Formula & System & Method & Shortest F_ads–Pd_surf bond distance [angstrom] \\
\hline
F$_2$ adsorbed on the bare (111) facet of Pd & coverage 0.95 per nm², reacted: split into 2 × F (on Pd), 1 F-F bond opened & rev-vdW-DF2 & 2.24 \\